## orthorhombic CoNi<sub>5</sub> (Cmmm, #65)
PBEsol results
density of states within about 0.2 eV of the Fermi energy: 1.373 states/eV per atom
spin polarisation of the electronic states near the Fermi level: -77.44 %
maximum local spin moment: 1.713 μ_B
MCA energy (positive for easy-axis anisotropy): 0.003 meV atom⁻¹
uniaxial magnetocrystalline anisotropy constant K<sub>u</sub> (positive for easy axis): 0.043 MJ/m³
orbital moment m<sub>orb</sub> of the most strongly magnetic element: 0.084 μ_B